Simulation summary

At the r2SCAN-D4//ωB97X-D3(BJ) level, the gas-phase dissociative ionization e⁻ + Cr(C6H6)(CO)2 → Cr(CO)2⁺ + C6H6 + 2 e⁻ (remark: not checked against measurements; a ground state's spin is unsure) shows a thermodynamic threshold energy at 0 K of 8.47 eV. At the ωB97M-V//ωB97X-D3(BJ) level, the gas-phase ion-pair formation e⁻ + Co(NMe2) → Co⁻ + NMe2⁺ (rearranged) + e⁻ (remark: not checked against measurements; a ground state's spin is unsure; spin-contaminated) shows a thermodynamic threshold energy at 0 K of 7.18 eV. At the B2GP-PLYP-D3(BJ)//ωB97X-D3(BJ) level, the gas-phase dissociative ionization e⁻ + Mg(SiMe3)Cl → MgCl + SiMe3⁺ + 2 e⁻ (remark: not checked against measurements) shows a thermodynamic threshold energy at 0 K of 8.54 eV. At the CCSD(T)//ωB97X-D3(BJ) level, e + HfCl$_{3}$(OAc) → OAc + HfCl$_{3}$+ + 2e (dissociative ionization, gas phase) (remark: not checked against measurements) shows a thermodynamic threshold energy at 0 K of 13.59 eV. According to CCSD(T)//ωB97X-D3(BJ), electron-impact ion-pair formation from gas-phase OsOF$_{4}$ giving OsOF$_{3}$⁺ and F⁻ (remark: not checked against measurements; some of this molecule's thresholds have a large triples correction) has a thermodynamic threshold energy at 0 K of 10.97 eV. According to CCSD(T)//ωB97X-D3(BJ), the gas-phase dissociative electron attachment e⁻ + La(OMe)3 → La(OMe)2⁻ + OCH3 (remark: not checked against measurements) has a thermodynamic threshold energy at 0 K of 3.86 eV. According to r2SCAN-D4//ωB97X-D3(BJ), the gas-phase ion-pair formation e⁻ + WF5(SMe) → WF5⁻ + SMe⁺ (rearranged) + e⁻ (remark: not checked against measurements) has a thermodynamic threshold energy at 0 K of 8.51 eV. At the ωB97M-V//ωB97X-D3(BJ) level, the gas-phase ion-pair formation e⁻ + P(NH2)(NHtBu)2 → P(NH2)(NHtBu)⁻ + NHtBu⁺ (rearranged) + e⁻ (remark: not checked against measurements) shows a thermodynamic threshold energy at 0 K of 7.70 eV. According to r2SCAN-D4//ωB97X-D3(BJ), the gas-phase dissociative ionization e⁻ + MnCp(CO)(NCMe) → Mn(CO)(NCMe)⁺ (rearranged) + Cp + 2 e⁻ (NCMe: acetonitrile) (remark: not checked against measurements; a ground state's spin is unsure) has a thermodynamic threshold energy at 0 K of 8.94 eV. According to ωB97M-V//ωB97X-D3(BJ), the gas-phase dissociative ionization e⁻ + Sc(NMe2)2(OH) → Sc(NMe2)(OH) + NMe2⁺ (rearranged) + 2 e⁻ (remark: not checked against measurements) has a thermodynamic threshold energy at 0 K of 9.49 eV. At the B2GP-PLYP-D3(BJ)//ωB97X-D3(BJ) level, the gas-phase ion-pair formation e⁻ + MgCpPh → MgPh⁺ + Cp⁻ + e⁻ (remark: not checked against measurements) shows a thermodynamic threshold energy at 0 K of 8.34 eV. According to B2GP-PLYP-D3(BJ)//ωB97X-D3(BJ), the gas-phase ion-pair formation e⁻ + MeSH → SMe⁺ (rearranged) + H⁻ + e⁻ (parent molecule: methanethiol) (remark: not checked against measurements) has a thermodynamic threshold energy at 0 K of 10.95 eV. At the ωB97M-V//ωB97X-D3(BJ) level, the gas-phase ion-pair formation e⁻ + Ta(NtBu)(NMe2)3 → Ta(NtBu)(NMe2)2⁻ + NMe2⁺ (rearranged) + e⁻ (remark: not checked against measurements) shows a thermodynamic threshold energy at 0 K of 9.23 eV. At the ωB97M-V//ωB97X-D3(BJ) level, the gas-phase ion-pair formation e⁻ + SeCl(OSiMe3) → Se(OSiMe3)⁺ + Cl⁻ + e⁻ (remark: not checked against measurements) shows a thermodynamic threshold energy at 0 K of 7.11 eV. According to ωB97M-V//ωB97X-D3(BJ), the gas-phase dissociative ionization e⁻ + CoCp(C4H6) → CoCp + 1,3-C4H6⁺ + 2 e⁻ (ligand: butadiene) (remark: not checked against measurements) has a thermodynamic threshold energy at 0 K of 10.91 eV. According to CCSD(T)//ωB97X-D3(BJ), gas-phase negative ion formation via e⁻ + HfCl$_{3}$(NCO) → HfCl$_{2}$(NCO) + Cl⁻ (remark: not checked against measurements) has a thermodynamic threshold energy at 0 K of 1.72 eV.